ωB97M-V//ωB97X-D3(BJ) gives gaseous InMeEt (name: ethyl(methyl)indium) a root-mean-square radius of the extra electron's orbital in the relaxed anion of 2.3 Å.